When AuSn2 (Pbca) is measured, the formation enthalpy is -10.14 kcal/mol, or -0.1466 eV/atom (298.15 K). With rSCAN, we obtain for cubic AuSn2 (space group Fm-3m) (remark: doubtful: it includes the strain energy of another functional's geometry) a formation energy from the elements of 0.0 eV/atom.
With HSE06, we obtain for tetragonal Hf3AuCu2 (space group P4/mmm) a formation energy from the elements of -0.2 eV/atom.